DFT results

Bi2SSe2 (R-3m), atomically thin sheet, 1-layer slab by r2SCAN+rVV10 → ionization potential 6.25 eV
MoSTe, sheet by SCAN (remark: doubtful) → ionization potential 4.58 eV